Computed values

When cubic BiVF₆ (Fm3̄m, No. 225) is calculated with DFT-PBEsol, the mean atomic volume is 18.4 Å³ per atom.